DFT results

1. Sr6CaZr(BO3)6 in R-3, #148, beryllium-for-boron substitution (BeB): r2SCAN with HSE06 band edges unpaired electron number in the q = +1 state 0.00, unpaired electron number in the q = 0 state 1, unpaired electron number in the q = -1 state 0.00
2. GaAl3O6 in R-3, Mg on Al's site, site 6c at 0 0 0.43: r2SCAN with HSE06 band edges (remark: further charges may be stable) unpaired electron number in the q = 0 state 1, unpaired electron number in the q = -1 state 0.00
3. K3Al2As3 in P2_1/m, #11, arsenic vacancy defect (VAs), at (0.67, 0.25, 0.26) on a 2e lattice site: r2SCAN+rVV10 with HSE06 band edges unpaired electron number in the q = +1 state 0.00, unpaired electron number in the q = 0 state 1, unpaired electron number in the q = -1 state 0.00, unpaired electron number in the q = -2 state 1
4. BiCuS2 in Pnma, #62, magnesium-for-copper substitution (MgCu): r2SCAN+rVV10 with HSE06 band edges (remark: further charges may be stable) unpaired electron number in the q = +1 state 0.00, unpaired electron number in the q = 0 state 1
5. NaNO in P2_1/c, #14, carbon-for-oxygen substitution (CO), at (0.27, 0.55, 0.18) on a 4e lattice site: r2SCAN with HSE06 band edges unpaired electron number in the q = +2 state 0.00, unpaired electron number in the q = +1 state 1, unpaired electron number in the q = 0 state 0.00, unpaired electron number in the q = -1 state 1
6. ordered CdSe0.25S0.75 in R3m, #160, vanadium-for-cadmium substitution, position 3a, x/a = 0, y/b = 0, z/c = 0: r2SCAN+rVV10 with HSE06 band edges unpaired electron number in the q = +1 state 2, unpaired electron number in the q = 0 state 3
7. wurtzite-derived Zn3WN4, tungsten vacancy defect (VW): r2SCAN with HSE06 band edges (remark: further charges may be stable) unpaired electron number in the q = -4 state 2
8. Cs2RbInP2 in Ibam, Rb vacancy: r2SCAN+rVV10 with HSE06 band edges unpaired electron number in the q = 0 state 1, unpaired electron number in the q = -1 state 0.00